{"compound": "MoF5", "space_group": "C2/m", "method": "r²SCAN+D4", "spin magnetic moment of Mo [μB]": 0.47}